| Formula | Space group | Theory | net magnetic moment μ [Bohr magnetons per atom] |
|---|---|---|---|
| Th2BiSb3 | P-4m2 | r2SCAN+rVV10 | 0.00 |